Computed values

Calculations on Cs2NaIrF6 in Fm-3m (gap: G0W0, wavelength: 589, thickness: 500) with PBE with spin-orbit coupling, by independent particles and with the shift to G0W0's gap, at 589 nm yield a refractive index at 589 nm including spin-orbit coupling (for photon energies below the direct gap) of 1.57 and a birefringence at 589 nm (if below the direct band gap, with SOC) of 0.000.